We ran revTPSS on ZrCl4 [P2/c] (remark: it relaxed far from the starting structure) and found that its energy of formation is -1.85 eV per atom. When it is measured, the formation enthalpy is -980.52 kJ/mol (polycrystal, 298.15 K, chlorination calorimetry). We ran SCAN on SbAs [R3m, #160] and found that its energy of formation is 0.01 eV per atom. When TaCaO2N [Pmc2_1, #26] is calculated with DFT (PBEsol), the energy of formation is -2.50 eV per atom. We ran DFT (PBE) on LiGaS2 [Pna21] and found that its energy of formation is -1.03 eV per atom.